Computed values

When a freestanding HfO2 membrane with (111) faces and 5 cation layers, derived from the polar oIII polymorph (Pca2_1) (1×2 slab, polar c axis, OH⁻ and H⁺ adsorbed on the positive and negative faces respectively, 3 of each per 90 Å² cell) is calculated with r²SCAN+rVV10 (remark: not checked against measurements), the percent change in the distance between cation planes 3 and 4 with respect to the bulk (counting from the positively polarized surface) is -0.2 %.